Computed values

anatase TiO2 (space group I41/amd), Y on Ti's site, charge 0, spin 1/2, about C2v symmetry, nucleus: O with 3 Ti at 1.91 to 2.00 Å, 2.67 Å from the atom with the most spin, mean of 4 alike by HSE06 (remark: a lower, rearranged state exists) → Fermi contact hyperfine coupling a_iso of ¹⁷O -9.59 MHz, ¹⁷O dipolar hyperfine coupling T (A∥ = a_iso + 2T) -6.35 MHz, spin density integrated over the atom's Voronoi cell 0.035 electrons, N_s↑ − N_s↓ in the atom's PAW sphere 0.001 electrons, p-projected spin magnetization within the atom's PAW sphere 0.032 electrons
rutile GeO2 (space group P42/mnm), interstitial B, charge +3 by HSE06 → B self-force constant along the softest principal axis 25.7 eV/Å², middle eigenvalue of the on-site force-constant matrix of B 34.5 eV/Å², on-site force constant of B along the stiffest direction 34.5 eV/Å²
the aqueous cleavage of the Si-N bond of SiF3-N(CH3)SiH3 (a cluster model of SiCN) by water, 3 further explicit waters, in pure water, associative path by PBE0-D3(BJ)/SMD//B3LYP-D4 (remark: this method missed its lab check; no saddle was found, so a constrained structure stands in for it) → free energy of the third transition state (Si-N bond breaking) with respect to the isolated reactants at 25 °C -14.1 kJ mol⁻¹
Mo (space group Im-3m), solute Pd on the (110) surface, unreconstructed, with the step along [1-11], on the vicinal (5 4 -1) surface with terraces 11.5 Å wide, one Pd per 8.1 Å of step, relative to Pd in place of a top-layer Mo atom in the terrace's middle by RPBE on rescaled PBEsol geometries (remark: not checked against measurements) → E_site (solute replacing Mo at the step edge) -0.32 eV, E_site (solute replacing top-layer Mo at the step foot) 0.63 eV, site energy as a step-attached adatom (extra Mo atom referenced to the bulk) -0.38 eV, site energy as a terrace adatom (extra Mo atom referenced to the bulk) -0.12 eV
RhAl (space group Pm-3m), neutral Al vacancy by PBEsol on r2SCAN geometries (remark: not checked against measurements) → E_form vs. elemental bulk Al 2.22 eV
gaseous SeMe(OtBu), name: (tert-butoxo)(methyl)selenium by ωB97M-V//ωB97X-D3(BJ) → cation energy change on optimisation from the neutral molecule's geometry -0.50 eV
HF-induced splitting of the Si–N bond in a water-solvated silicon nitride cluster (Si(NHSiH3)(NH2)2-NH2), with 3 extra explicit water molecules and 1 M etchant, via an associative route by DLPNO-CCSD(T)/CBS//B3LYP-D4 plus ωB97M-V/SMD solvation (remark: this method missed its lab check; ωB97M-V's Si-N barriers are far below those from measured etch rates) → overall free-energy barrier ΔG‡ (25 °C, largest climb from the reactants or any earlier minimum, even an off-pathway one) 21.0 kJ mol⁻¹, log10 of the Eyring rate constant per bond (s⁻¹) at 25 °C and 1 M etchant 9.1
a single Mn adatom at an A step (with a square microfacet) of Hf(0001) by transition-state theory on RPBE with PBEsol's prefactor (remark: the same calculation in r2SCAN+rVV10 missed its lab check on barriers; functionals disagree on its spin; the slab's magnetism may be an artefact; only a scale, as the barrier is under 3 kT) → adatom jump rate per path on the terrace at 25 °C 1.9e+11 s⁻¹, adatom jump rate per path on the terrace at 100 °C 3e+11 s⁻¹, adatom jump rate per path on the terrace at 250 °C 4.8e+11 s⁻¹, adatom jump rate per path on the terrace at 400 °C 6.3e+11 s⁻¹
β-Si3N4(0001) with 6.0 NH2 and 6.0 NH per nm² and a NH2-for-F exchange density of 4.0 nm⁻², one impact of a neutral 50 eV Ar atom, along the normal, aimed 0.1 Å from the highest Si atom, closest distance of the line 0.54 Å to H 0.8 Å above the top and 0.95 Å to N at the top, with the slab at 0 K, depths taken from the host's highest atom, positive beneath, negative above by r2SCAN molecular dynamics (remark: one trajectory, not a mean) → E_kin of the projectile at 0.8 fs 50.01 eV, E_kin of the projectile at 5 fs 49.95 eV, E_kin of the projectile at 9.2 fs 49.19 eV, E_kin of the projectile at 13.4 fs 44.57 eV, E_kin of the projectile at 18 fs 34.33 eV, E_kin of the projectile at 23.3 fs 25.65 eV
cubic yttrium oxide, Cu dopant on an Y site (Cu(Y)), 6-coordinate Y site, mean Y–O bond length 2.28 Å, spin-only moments 2 μB (charge +2) and 1 μB (charge +1) by HSE06 (remark: the same atoms are lower as another defect) → ΔQ (+2/+1) 2.55 amu^½ Å, maximum ionic displacement between the +2 and +1 charge states 0.16 Å
cubic Al3InAs4 (space group P-43m, No. 215), Hf dopant on an In site (Hf(In)), ordered alloy, chemical potentials referenced to the elemental phases by rev-vdW-DF2 with HSE06 band edges (remark: not checked against measurements) → formation energy ΔE_f with the Fermi level at the center of the bandgap 0.42 eV, equilibrium charge state for a mid-gap Fermi level 1 e
tetragonal ZnMgSe2 (space group P-4m2, No. 115), Ir dopant on a Zn site (Ir(Zn)), chemically ordered alloy by HSE06 (remark: spin-orbit coupling matters here, and is left out; less sure for a partly filled d or f shell; the host's gap may be too narrow) → (+/0) level relative to the valence band maximum 0.97 eV, (+/0) level's depth below the conduction band minimum 1.97 eV, (0/-) level relative to the valence band maximum 2.41 eV, (0/-) level's depth below the conduction band minimum 0.53 eV